First-principles data

Mg4AlGa3S10 (Cm) was studied in HSE06+D3(BJ) (remark: doubtful: it includes the strain energy of another functional's geometry), where its energy relative to the composition-weighted average of Mg2Ga2S5 and Mg2Al2S5 in their P-3m1 forms equals 0.086 meV/atom.